Simulation summary

compound  symmetry  method  result
Li1 Ni2 O10 P3  #11  r2SCAN+U  elastic modulus c11 181 GPa; elastic modulus c12 81.1 GPa; elastic modulus c13 83.7 GPa; elastic modulus c22 180 GPa; elastic modulus c23 60.0 GPa; elastic modulus c33 293 GPa
Au1 Cu1 Zr1  #187  r²SCAN  elastic modulus c11 238 GPa; elastic modulus c12 142 GPa; elastic modulus c13 101 GPa; elastic modulus c33 160 GPa; elastic modulus c44 44.4 GPa
Y2OI3  C2/m  r2SCAN+rVV10  elastic modulus c44 10.7 GPa; elastic modulus c55 7.3 GPa; elastic modulus c66 9.2 GPa; elastic modulus c15 0.7 GPa; elastic modulus c25 -0.9 GPa; elastic modulus c35 -1.5 GPa
As1 Sc3 Se1  #11  r²SCAN  elastic modulus c11 127 GPa; elastic modulus c12 53.6 GPa; elastic modulus c13 39.4 GPa; elastic modulus c22 163 GPa; elastic modulus c23 41.5 GPa; elastic modulus c33 147 GPa
difluorochloronium hexafluoroarsenate  #15  r2SCAN+rVV10  elastic modulus c11 24.7 GPa; elastic modulus c12 4.8 GPa; elastic modulus c13 15.6 GPa; elastic modulus c22 29.8 GPa; elastic modulus c23 7.5 GPa; elastic modulus c33 21.6 GPa
Sc1 Sn6 V6  #191  r²SCAN  elastic modulus c11 255 GPa; elastic modulus c12 79.5 GPa; elastic modulus c13 57.6 GPa; elastic modulus c33 256 GPa; elastic modulus c44 77.3 GPa
Ni1 P2 Si3  #1  r²SCAN  elastic modulus c45 -9.3 GPa; elastic modulus c46 -19.2 GPa; elastic modulus c56 3.5 GPa
Cd1 Cu2 S3 Si1 Te1  #8  r²SCAN  elastic modulus c11 123 GPa; elastic modulus c12 39.6 GPa; elastic modulus c13 56.6 GPa; elastic modulus c22 115 GPa; elastic modulus c23 62.2 GPa; elastic modulus c33 88.9 GPa
PdSn(BO3)2  P-1  r²SCAN  elastic modulus c11 374 GPa; elastic modulus c12 118 GPa; elastic modulus c13 120 GPa; elastic modulus c22 218 GPa; elastic modulus c23 95.6 GPa; elastic modulus c33 167 GPa
Ba1 Cu1 F7 Fe1  #9  r2SCAN+U  elastic modulus c46 2.4 GPa
Ca3CoC4  C2/m  r²SCAN  elastic modulus c46 10.8 GPa
C8H18Cu3N12O6S2  #2  r2SCAN+rVV10  elastic modulus c45 1.6 GPa; elastic modulus c46 2.1 GPa; elastic modulus c56 1.2 GPa
Cu3 F1 S3 Te1  #160  r²SCAN  elastic modulus c11 108 GPa; elastic modulus c12 49.4 GPa; elastic modulus c13 45.5 GPa; elastic modulus c33 107 GPa; elastic modulus c44 13.2 GPa; elastic modulus c14 -6.9 GPa
La2 N3 Nb2  #12  r²SCAN  elastic modulus c44 77.8 GPa; elastic modulus c55 88.9 GPa; elastic modulus c66 89.3 GPa; elastic modulus c15 14.3 GPa; elastic modulus c25 -2.8 GPa; elastic modulus c35 20.1 GPa
Mg11 Rh2  #217  r²SCAN  elastic modulus c11 103 GPa; elastic modulus c12 34.1 GPa; elastic modulus c44 27.9 GPa
Ba7Al4Ge9  Fmm2  r²SCAN  elastic modulus c44 31.1 GPa; elastic modulus c55 27.1 GPa; elastic modulus c66 30.9 GPa
Fe1 Mn1 O8 P2  #11  r2SCAN+U  elastic modulus c44 43.9 GPa; elastic modulus c55 52.1 GPa; elastic modulus c66 25.2 GPa; elastic modulus c15 -2.7 GPa; elastic modulus c25 -6.8 GPa; elastic modulus c35 -1.7 GPa
O6 Sb1 Sc1 Ti1  #163  r²SCAN  elastic modulus c11 341 GPa; elastic modulus c12 154 GPa; elastic modulus c13 116 GPa; elastic modulus c33 218 GPa; elastic modulus c44 96.6 GPa; elastic modulus c15 10.9 GPa
Ir2 Mo1 Zn1  #123  r²SCAN  elastic modulus c11 508 GPa; elastic modulus c12 119 GPa; elastic modulus c13 203 GPa; elastic modulus c33 338 GPa; elastic modulus c44 164 GPa; elastic modulus c66 114 GPa
Cl4 Fr2 Hg1  #139  r2SCAN+rVV10  elastic modulus c11 33.9 GPa; elastic modulus c12 8.6 GPa; elastic modulus c13 15.8 GPa; elastic modulus c33 40.6 GPa; elastic modulus c44 1.7 GPa; elastic modulus c66 8.5 GPa
Pd8Al2Ge  C2/m  r²SCAN  elastic modulus c44 51.2 GPa; elastic modulus c55 27.7 GPa; elastic modulus c66 44.7 GPa; elastic modulus c15 -17.4 GPa; elastic modulus c25 11.2 GPa; elastic modulus c35 2.7 GPa
Ag6 F12 Ti1  #148  r²SCAN  elastic modulus c15 -1.5 GPa
copper indium telluride  #160  r2SCAN+rVV10  elastic modulus c11 80.2 GPa; elastic modulus c12 39.4 GPa; elastic modulus c13 29.0 GPa; elastic modulus c33 93.8 GPa; elastic modulus c44 15.3 GPa; elastic modulus c14 -5.6 GPa
KVP2S7  C2  r²SCAN  elastic modulus c11 77.3 GPa; elastic modulus c12 14.2 GPa; elastic modulus c13 8.1 GPa; elastic modulus c22 50.1 GPa; elastic modulus c23 5.5 GPa; elastic modulus c33 23.2 GPa